{"formula": "orthorhombic tridymite (SiO2)", "sg": "C2221", "case": "-1% equibiaxial strain in (001)", "xc": "GGA-PBE", "total energy per atom referenced to zero strain [meV per atom]": 0.678, "avg. in-plane stress (+ = tension) [GPa]": -0.662}
{"formula": "LiAgTaNbO6", "sg": "R3", "case": "+2% uniaxial strain along [1-100], other dimensions held", "xc": "PET-MAD-S 1.6 (machine-learned potential)", "total energy per atom referenced to zero strain [meV per atom]": 2.739, "uniaxial stress (+ tensile, − compressive) [GPa]": 3.697}
{"formula": "MoB2", "sg": "P63/mmc", "case": "+4.5% biaxial strain in the (11-20) plane, other dimensions held", "xc": "PET-OMat-S (machine-learned potential)", "total energy per atom referenced to zero strain [meV per atom]": 77.77, "avg. in-plane stress (+ = tension) [GPa]": 26.36}
{"formula": "In5GaAs2P4", "sg": "P1", "case": "uniaxial strain ε = -1% along [010]", "xc": "MACE-MPA-0+D3(BJ) (machine-learned potential)", "total energy per atom referenced to zero strain [meV per atom]": 0.605, "uniaxial stress (+ tensile, − compressive) [GPa]": -0.754}
{"formula": "In4S3Te3", "sg": "Cm", "case": "-1% equibiaxial strain in (100)", "xc": "MACE-MPA-0+D3(BJ) (machine-learned potential)", "total energy per atom referenced to zero strain [meV per atom]": 1.412, "avg. in-plane stress (+ = tension) [GPa]": -0.865}
{"formula": "Ta3NbCo8", "sg": "R3m", "case": "+3% biaxial strain in the (0001) plane", "xc": "GGA-PBE", "remark": "doubtful", "total energy per atom referenced to zero strain [meV per atom]": 29.16}
{"formula": "In2Ga2AlN5", "sg": "Imm2", "case": "+2% biaxial strain in the (001) plane", "xc": "GFN1-xTB (tight binding)", "total energy per atom referenced to zero strain [meV per atom]": 4.168, "avg. in-plane stress (+ = tension) [GPa]": 2.313}
{"formula": "rhombohedral Bi2Se3", "case": "+2% equibiaxial strain in (0001)", "xc": "GFN1-xTB (tight binding)", "total energy per atom referenced to zero strain [meV per atom]": 4.718, "avg. in-plane stress (+ = tension) [GPa]": 1.426}